Calculated properties

CH2C(CH2)N on η2-CuAl(001) with mixed Al/Cu termination (cell axes ordered b < c < a) / rev-vdW-DF2 (remark: this method missed its lab check) / energy of formation from CH4(g), NH3(g) and H2(g): 2.15 eV
rearranged form of bare β-Ga2O3(010), then modified (O replaced by 2 F: 0.7 per nm²), recoil ejection of GaF from the surface, collective outward surface-normal recoil of 16.23 eV on GaF with its co-shared ligands, 3 Ga-O and 1 F-Ga substrate bonds, Ga 0.53 Å below the highest atom, 1.37 nm² cell, 0 K, one trajectory / r²SCAN molecular dynamics / out-of-plane translational kinetic energy of the GaF group at time 87.95 fs: 3.76 eV / out-of-plane translational kinetic energy of the GaF group at time 106.66 fs: 3.49 eV / out-of-plane translational kinetic energy of the GaF group at time 123.94 fs: 3.37 eV
diamond (C), Zr_C, charge +1, spin 1/2, about Cs symmetry, nucleus: C with 4 C at 1.51 to 1.55 Å, 2.25 Å from the atom with the most spin, mean of 2 alike / HSE06 / ¹³C hyperfine A-tensor eigenvalue closest to zero: 7.43 MHz / ¹³C hyperfine tensor eigenvalue with the second-largest absolute value: 7.81 MHz / largest-magnitude principal component of the carbon-13 HFC tensor: 13.9 MHz / part of the ¹³C hyperfine constant a_iso due to core-electron spin polarization: -1.79 MHz
rock-salt MgO, Ga_Mg–Na_Mg complex, lowest-energy configuration for each charge state / HSE06 (remark: the pair may not be bound; not checked against measurements) / defect relaxation volume in charge state -2 at E_F = E_VBM: 21.7 Å3 / relaxation volume for q = -2, E_F at the CBM: 1.1 Å3 / gradient of formation energy against tensile biaxial strain, (001) plane, charge -2, p-type limit (E_F at VBM): -308 meV/% / minimum ∂E_form/∂ε over orientations, uniaxial tension along [110] with lateral relaxation, charge state -2, Fermi level at E_v: -164 meV/% / max ∂E_form/∂ε for [110] uniaxial stress, tension positive, maximum taken over orientations, charge state q = -2, ε_F = VBM: -129 meV/%
amorphous oxide of Ga and Zn in the atomic ratio 2:1, Ga atom (bonded to 4 O; to 5 O without the defect; 3.43 Å from the defect) at interstitial H (charge +1; as a hydroxyl; nearest metals Ga at 2.5 Å, Ga at 2.6 Å, Ga at 2.7 Å, Zn at 2.9 Å and Ga at 2.9 Å) / r2SCAN (remark: such values missed their lab check; a learned potential made the glass; includes a lasting rearrangement of the glass) / NQCC C_Q for Ga-71: 10.1 MHz / quadrupole asymmetry parameter η: 0.26
the reaction HCOOH* → CHOH* + O* on Rh(211) precovered with 1.7 (Cp) per nm², 1.78 nm² cell / optB88-vdW//rev-vdW-DF2 (remark: the same calculation in rev-vdW-DF2 missed its lab check on clean surfaces' barriers; the barrier may be too high, as the path starts above the reactants' lowest state; the search may have missed a lower arrangement of the layer; the clean surface's cell may differ in width) / ΔE_TS relative to the clean surface (gas-phase reference for both): 0.25 eV
BN [F-43m], Be on B's site next to a vacancy of N, charge 0, atom: Be with 3 N at 1.63 Å, part of the defect / r²SCAN ΔSCF (remark: such values missed their lab check, which had only other elements; functionals differ on Be's initial-state shifts) / Be 1s BE shift due to initial-state effects, relative to the Be-on-B defect at q = -1: 1.61 eV / core-hole screening contribution to the Be 1s binding-energy shift with respect to substitutional Be_B with charge -1: -0.26 eV
a Si vacancy with added 3 H near the interface of Si2N2O on Si(001), 3.5 Å into the Si from interface 1 / HSE06 (remark: one site in one model; includes a wider rearrangement of the stack; an unsure charge correction; a broken-symmetry spin state; this method missed its lab check) / trap energy E_T − E_V for the +1/0 transition, referenced to the Si valence band: 0.92 eV